Calculated properties

According to r2SCAN+rVV10, the band of the C-C stretch of CH2 bonded to C and Si (mixed with the rock of CH3 bonded to C; wag of CH2 bonded to C and Si; the higher in wavenumber of 2 such; one mode per cell) at the reacting site after the step O-H* + Si(nPr)Cl3 → O-Si(nPr)Cl2* + HCl on hydroxylated (-111) surface of monoclinic HfO2 with 2.3 terminal OH/nm² and 2.3 bridging OH/nm² (1.3 nm² cell) (remark: the product may have lower forms) has an avg. bond length (stretching bonds) of 1.529 Å, a Cartesian spring constant between the bonded atoms along the internuclear axis of 16.8 eV/Å² and a contribution of the assigned motion to the band of 38 %. According to r2SCAN+rVV10, the band of the symmetric N-C stretch of CH3 bonded to N (mixed with the rock of CH3 bonded to N; the higher in wavenumber of 2 such; 2 modes per cell) at the reacting site after the step N-H* + Hf(NMe2)4 → N-Hf(NMe2)3* + HNMe2 on amorphous Si3N4 with 4.3 NH2 and 4.3 NH per nm² (1.2 nm² cell) (remark: one small patch, and a learned potential made the glass; the product may have lower forms) has an avg. bond length (stretching bonds) of 1.449 Å, a Cartesian spring constant between the bonded atoms along the internuclear axis of 20.1 eV/Å² and a contribution of the assigned motion to the band of 70 %.